Computed values

Compound & Symmetry & Case & Theory & Remark & Result \\
\hline
CuPd$_2$Fe & - & (100) film, film thickness ca. 8 Å, Miller indices {110} referred to the underlying tetragonal lattice & HSE06 & doubtful: the cells may be in different spin or electronic states, so their differences needn't come from the stated change & density of states within about 0.2 eV of the Fermi level 0.207 states/eV per atom; spin polarisation near the Fermi level 3.40 %; largest spin moment on one atom 3.643 μB \\
SrCaAuAl & Amm2 & (010) surface, 8.7 Å film & HSE06 & - & density of states within about 0.2 eV of the Fermi level 0.631 states/eV per atom \\
Rb2NbF2Br4 & C2/m & (110) surface, 5.9 Å film & v2-sregTM & doubtful: a missing or small moment may come from starting with too little spin, or none & density of states within about 0.2 eV of the Fermi level 0.583 states/eV per atom \\
Cu$_2$YLaSi$_2$ & P$\bar{3}$m1, trigonal & (11$\bar{2}$0) face, thickness t = 4.1 Å & r2SCAN & doubtful: the cells may differ in a second way, such as a distortion that only some of them made, so their differences needn't come from the stated change & density of states within about 0.2 eV of the Fermi level 0.466 states/eV per atom \\
Al$_3$V$_2$ & P4/m, tetragonal & (110) face, thickness t = 8.5 Å & HISS & - & density of states within about 0.2 eV of the Fermi level 0.383 states/eV per atom \\
CuTa & - & (101) film, thickness ≈ 10 Å, indexed as {221} in the underlying cubic cell & MS-B86bl & - & density of states within about 0.2 eV of the Fermi level 0.780 states/eV per atom \\
In$_2$NbTa$_2$Se$_6$ & R32, rhombohedral & (10$\bar{1}$1) face, thickness t = 5.1 Å & r2SCAN & - & density of states within about 0.2 eV of the Fermi level 0.249 states/eV per atom \\
TiSiSb & P4/nmm, tetragonal & (100) face, thickness t = 7.2 Å & PBEsol & - & density of states within about 0.2 eV of the Fermi level 0.727 states/eV per atom \\
Al$_3$Ni$_2$Mn & - & (110) film, with a thickness of about 8 Å & HSEsol & - & density of states within about 0.2 eV of the Fermi level 0.283 states/eV per atom; spin polarisation near the Fermi level -22.97 %; largest spin moment on one atom 3.842 μB \\
Mg$_2$Ba$_3$ & P4/mmm, tetragonal & - & MS-PBEl & - & density of states within about 0.2 eV of the Fermi level 1.012 states/eV per atom \\
Ir$_5$TiSc$_4$ & P4/mmm, tetragonal & (110) face, thickness t = 8.7 Å & r2SCAN & - & density of states within about 0.2 eV of the Fermi level 0.656 states/eV per atom \\
AlAuTi & I4mm, tetragonal & (110) face, thickness t = 8.3 Å & rVV10+SOC & - & density of states within about 0.2 eV of the Fermi level 0.933 states/eV per atom \\
Ru$_3$Nb$_2$Ti & P$\bar{3}$m1, trigonal & - & HISS & - & density of states within about 0.2 eV of the Fermi level 0.565 states/eV per atom \\
Ag4Al3 & I4/mmm & - & r2SCAN & doubtful & density of states within about 0.2 eV of the Fermi level 0.246 states/eV per atom \\
SrMg2Y & P4/mmm & (110) surface, 8.4 Å film & optB88-vdW & - & density of states within about 0.2 eV of the Fermi level 1.345 states/eV per atom \\
CuPt$_2$Ti & I4/mmm, tetragonal & (100) face, thickness t = 7.8 Å & TASK & - & density of states within about 0.2 eV of the Fermi level 0.940 states/eV per atom \\
Ni$_4$YbP$_2$ & P4$_2$/mnm, tetragonal & (001) face, thickness t = 5.3 Å & PBEsol & - & density of states within about 0.2 eV of the Fermi level 1.154 states/eV per atom \\
ordered Hf$_{0.5}$Zr$_{0.5}$N & C2/m, monoclinic & (010) face, thickness t = 7.9 Å & WC & - & density of states within about 0.2 eV of the Fermi level 0.556 states/eV per atom \\
CaLaRh4In2 & P-6m2 & - & HSE06 & - & density of states within about 0.2 eV of the Fermi level 0.353 states/eV per atom \\
Hf$_5$ScC$_6$ & C2/m, monoclinic & (010) face, thickness t = 14.7 Å & HSE06 & - & density of states within about 0.2 eV of the Fermi level 0.225 states/eV per atom \\
Pd2ZnIn & Fm-3m & (110) surface, 6.7 Å film & HSE06 & - & density of states within about 0.2 eV of the Fermi level 0.344 states/eV per atom \\
Al$_4$Cu$_3$Ir$_4$Mo & C2, monoclinic & (100) face, thickness t = 12.2 Å & vdW-DF3-opt1 & - & density of states within about 0.2 eV of the Fermi level 0.572 states/eV per atom \\
MoTa$_3$ & - & (001) film, thickness ≈ 11 Å, indexed as {332} in the underlying cubic cell & HSE06 & - & density of states within about 0.2 eV of the Fermi level 0.708 states/eV per atom \\
Y2PtAg & P4/mmm & - & r2SCAN+SOC & doubtful & density of states within about 0.2 eV of the Fermi level 0.613 states/eV per atom \\